Simulation summary

Compound  Case  Theory  Remark  Result
F_i near the a-Al2O3/a-InGaZnO4 interface  d = 6.3 Å into a-InGaZnO4 (interface 2), coordination 2 In for charge +1 and 2 In + 1 Zn for charge -1  TASK  one site in one model; one charge is only metastable; includes a wider rearrangement of the stack; the defect moves or rebonds away from this site; not converged with the cell's size; its depth differs with its charge; the same calculation in HSE06 missed its lab check  0/-1 trap level above the valence band edge of amorphous InGaZnO4 -0.28 eV
near-interfacial V_O in model 2 of an amorphous SiO2/InGaZnO4 bilayer, both layers amorphous  0.4 Å from interface 1 on the amorphous SiO2 side  TASK  one site in one model; a metastable level in HSE06; includes a wider rearrangement of the stack; an unsure charge correction; the same calculation in HSE06 missed its lab check  +2/+1 trap level above the valence band edge of amorphous InGaZnO4 0.87 eV
V_O + 2 F near the a-HfO2/a-InGaZnO4 interface  5.7 Å from interface 1 on the amorphous HfO2 side  hybrid DFT (HSE06)  one site in one model; includes a wider rearrangement of the stack; involves a charge at which the stack's own anions bond to each other; this method missed its lab check  +2/0 trap level above the valence band edge of amorphous InGaZnO4 1.27 eV